{"formula": "CdTe (F-43m) with N replacing 3.12% of the Te atoms (4.5×10²⁰ cm⁻³)", "case": "periodic dopant array, charge state q = 0, cell fixed to the undoped r2SCAN+rVV10 lattice, no SOC", "xc": "TASK on r²SCAN geometries", "remark": "not checked against measurements", "E_V − E_F [eV]": 0.112, "energy difference between the conduction band edge and the Fermi level (E_c − E_F) [eV]": 1.847}
{"formula": "Si3Ge (P-4m2) with a substitutional In concentration of 3.8×10²⁰/cm³ (3.12% of Ge lattice sites)", "case": "ordered alloy, periodically repeated neutral dopants, lattice constants fixed at the undoped r2SCAN values, no SOC", "xc": "LAK on r²SCAN geometries", "remark": "not checked against measurements", "energy of the VBM above the Fermi level for the undoped host at the same hole concentration, assuming rigid bands [eV]": 0.182, "electronic density of states at E_F from the undoped band structure, held rigid with the same number of valence band holes [per eV per cm³]": 3.4e+21}
{"formula": "AlAs (F-43m) with Mg replacing 3.12% of the Al atoms (6.8×10²⁰ cm⁻³)", "case": "periodic neutral impurities, r2SCAN lattice of the undoped host, spin-orbit coupling neglected", "xc": "r²SCAN", "remark": "not checked against measurements", "energy of the VBM above the Fermi level for the undoped host at the same hole concentration, assuming rigid bands [eV]": 0.144, "electronic density of states at E_F from the undoped band structure, held rigid with the same number of valence band holes [per eV per cm³]": 7e+21}
{"formula": "P-substituted ZnSe (F-43m, Se-site dopant fraction 6.25%, dopant concentration 1.4×10²¹ cm⁻³)", "case": "periodic neutral impurities, r2SCAN lattice of the undoped host, spin-orbit coupling neglected", "xc": "HSE06 on r²SCAN geometries", "remark": "not checked against measurements", "E_V − E_F [eV]": 0.191, "energy difference between the conduction band edge and the Fermi level (E_c − E_F) [eV]": 2.491}
{"formula": "C-substituted BP (F-43m, P-site dopant fraction 3.12%, dopant concentration 1.3×10²¹ cm⁻³)", "case": "periodic neutral impurities, r2SCAN lattice of the undoped host, spin-orbit coupling neglected", "xc": "r²SCAN", "remark": "not checked against measurements", "E_V − E_F [eV]": 0.351, "energy difference between the conduction band edge and the Fermi level (E_c − E_F) [eV]": 1.755}
{"formula": "Si3Ge (P-4m2) with a substitutional Tl concentration of 7.5×10²⁰/cm³ (2.08% of Si lattice sites)", "case": "ordered alloy, periodic neutral dopants, site beside 2 Si and 2 Ge, undoped r2SCAN lattice, site symmetry mm2, no SOC", "xc": "HSE06 on r²SCAN geometries", "remark": "not checked against measurements; another form is close in energy, and other methods may prefer it", "Fermi energy measured down from the top of the valence band in the dopant-free host with as many holes and a uniform neutralizing background [eV]": 0.295}
{"formula": "GaAlAs2 (P-4m2) with a substitutional Zn concentration of 6.8×10²⁰/cm³ (6.25% of Al lattice sites)", "case": "ordered alloy, periodically repeated neutral dopants, lattice constants fixed at the undoped r2SCAN values, no SOC", "xc": "TASK on r²SCAN geometries", "remark": "not checked against measurements", "E_V − E_F [eV]": 0.183, "energy difference between the conduction band edge and the Fermi level (E_c − E_F) [eV]": 2.118}
{"formula": "Mg-substituted BAs (F-43m, B-site dopant fraction 6.25%, dopant concentration 2.3×10²¹ cm⁻³)", "case": "periodic neutral impurities, r2SCAN lattice of the undoped host, spin-orbit coupling neglected", "xc": "r²SCAN", "remark": "not checked against measurements", "Fermi energy measured down from the top of the valence band in the dopant-free host with as many holes and a uniform neutralizing background [eV]": 0.593}
{"formula": "Si-substituted BP (F-43m, P-site dopant fraction 3.12%, dopant concentration 1.3×10²¹ cm⁻³)", "case": "periodic neutral impurities, r2SCAN lattice of the undoped host, spin-orbit coupling neglected", "xc": "TASK on r²SCAN geometries", "remark": "not checked against measurements", "Fermi energy measured down from the top of the valence band in the dopant-free host with as many holes and a uniform neutralizing background [eV]": 0.404}
{"formula": "AlP (F-43m) with Mg replacing 3.12% of the Al atoms (7.6×10²⁰ cm⁻³)", "case": "periodic neutral impurities, r2SCAN lattice of the undoped host, spin-orbit coupling neglected", "xc": "TASK on r²SCAN geometries", "remark": "not checked against measurements", "Fermi energy measured down from the top of the valence band in the dopant-free host with as many holes and a uniform neutralizing background [eV]": 0.132}
{"formula": "Si3Ge (P-4m2) with a substitutional Be concentration of 7.5×10²⁰/cm³ (6.25% of Ge lattice sites)", "case": "ordered alloy, periodically repeated neutral dopants, lattice constants fixed at the undoped r2SCAN values, no SOC", "xc": "r²SCAN", "remark": "not checked against measurements", "E_V − E_F [eV]": 0.408, "energy difference between the conduction band edge and the Fermi level (E_c − E_F) [eV]": 0.898}
{"formula": "CdTe (F-43m) with P replacing 6.25% of the Te atoms (9.0×10²⁰ cm⁻³)", "case": "periodic dopant array, charge state q = 0, cell fixed to the undoped r2SCAN+rVV10 lattice, no SOC", "xc": "LAK on r²SCAN geometries", "remark": "not checked against measurements", "energy of the VBM above the Fermi level for the undoped host at the same hole concentration, assuming rigid bands [eV]": 0.197, "electronic density of states at E_F from the undoped band structure, held rigid with the same number of valence band holes [per eV per cm³]": 7.2e+21}
{"formula": "Mg-substituted BAs (F-43m, B-site dopant fraction 3.12%, dopant concentration 1.1×10²¹ cm⁻³)", "case": "periodic neutral impurities, r2SCAN lattice of the undoped host, spin-orbit coupling neglected", "xc": "LAK on r²SCAN geometries", "remark": "not checked against measurements", "energy of the VBM above the Fermi level for the undoped host at the same hole concentration, assuming rigid bands [eV]": 0.386, "electronic density of states at E_F from the undoped band structure, held rigid with the same number of valence band holes [per eV per cm³]": 4.8e+21}
{"formula": "BP (F-43m) with Ge replacing 1.56% of the P atoms (6.7×10²⁰ cm⁻³)", "case": "periodic neutral impurities, r2SCAN lattice of the undoped host, spin-orbit coupling neglected", "xc": "r²SCAN", "remark": "not checked against measurements", "Fermi energy measured down from the top of the valence band in the dopant-free host with as many holes and a uniform neutralizing background [eV]": 0.229}
{"formula": "zinc-doped germanium (Fd-3m) with a substitutional dopant concentration of 6.8×10²⁰ cm⁻³ (1.56 at.%)", "case": "non-SOC calculation, ordered array of neutral impurities, host at its undoped r2SCAN lattice constants, conduction band edge defined at L", "xc": "LAK on r²SCAN geometries", "remark": "not checked against measurements", "energy of the VBM above the Fermi level for the undoped host at the same hole concentration, assuming rigid bands [eV]": 0.486, "electronic density of states at E_F from the undoped band structure, held rigid with the same number of valence band holes [per eV per cm³]": 4.9e+21}
{"formula": "AlP (F-43m) with Be replacing 1.56% of the Al atoms (3.8×10²⁰ cm⁻³)", "case": "periodic neutral impurities, r2SCAN lattice of the undoped host, spin-orbit coupling neglected", "xc": "r²SCAN", "remark": "not checked against measurements", "E_V − E_F [eV]": 0.080, "energy difference between the conduction band edge and the Fermi level (E_c − E_F) [eV]": 1.991}